PET-OMat-S (machine-learned potential) run on Al3MoW2N6 (P3m1), neutral missing N atom (VN) (site 4 of 6), 48-site supercell, all Δμ = 0 relative to the elemental phases finished: formation energy = 2.58 eV
rVV10 run on Mo2S3Te (C2/m), neutral Mo-on-Te antisite, 24-atom cell finished: net spin moment of the cell = 2 μB, largest spin moment on one atom = 1.669 μB
HSEsol run on RuCs4O4(001) slab (I4/m), 5.9 Å thick layer (remark: not the ground state) finished: electron affinity = 0.72 eV
r2SCAN+D3(BJ)+SOC run on SnPt3S4Se4 (P-3m1), Te substituting for S (site 1 of 2), 1 in 16 (remark: doubtful: it includes the strain energy of another functional's geometry) finished: substitution energy = 0.31 eV
r2SCAN run on MnPt (P4/mmm), Cr-for-Pt substitution (CrPt), substituted fraction x = 1/16 finished: density of states within about 0.4 eV of the Fermi level = 0.397 states/eV per atom, spin polarisation near the Fermi level = 2.49 %, net spin moment of the cell = 4.174 μB, largest spin moment on one atom = 3.786 μB
r2SCAN run on SiTeI (C2/m) (remark: doubtful: it includes the strain energy of another functional's geometry) finished: formation energy = -0.30 eV per atom
r2SCAN run on Sr3BaSe3Te (Immm) finished: volume = 34.3 Å³ per atom
PBEsol run on Al5InSbAs5 (Pm) finished: volume = 24.7 Å³ per atom